DFT results

## Mo2ReS8Sn in Pmm2, Pmm2-type order, 0% pairs of dissimilar atoms
HSE06+D3(BJ) results
remark: doubtful: it includes the strain energy of another functional's geometry
energy relative to the Pmm2 order with 57% unlike pairs: -92.25 meV/atom

## ReS8TiV2 in Amm2
r2SCAN results
remark: doubtful: it includes the strain energy of another functional's geometry
energy relative to the Pmm2 order with 57% unlike pairs: 11.77 meV/atom